Computed values

crystal, system, method, remark, energy of the transition state relative to the gas-phase reactant [eV]
dissociation of adsorbed CH3CH(CH3)OH into adsorbed CH3CH(CH2)OH and H on Ru(0001) at an EtCp precoverage of 1.9 nm⁻², slab cell with a surface area of 1.59 nm², r2SCAN+rVV10//rev-vdW-DF2, the same calculation in rev-vdW-DF2 missed its lab check on clean surfaces' barriers; any barrier to entering the layer is left out, -0.11
surface reaction CO2_ads → CO_ads + O_ads on single-crystal Rh(211), -, RPBE//rev-vdW-DF2, -, 0.94
decomposition of HCOOH* to HCOO* + H* on the (110) surface of molybdenum precovered with ethylbenzene at 1.7 molecules per square nanometer, "1.75 nm² cell, PhEt: ethylbenzene", optB88-vdW//rev-vdW-DF2, the same calculation in rev-vdW-DF2 missed its lab check on clean surfaces' barriers; the search may have missed a lower arrangement of the layer; any barrier to entering the layer is left out, -1.11